* the gas-phase reaction SMe → S + Me: PBE0-D3(BJ) S-C internuclear distance to the outgoing ligand in the undissociated reactant 1.782 Å, overall Wiberg-Mayer bond order between the leaving ligand and the rest of the complex 1.08, relaxed force constant of the dissociating bond 316 N/m, Bader charge of the leaving ligand in the reactant 0.02 e, vertical bond dissociation energy, electronic energy only 354 kJ/mol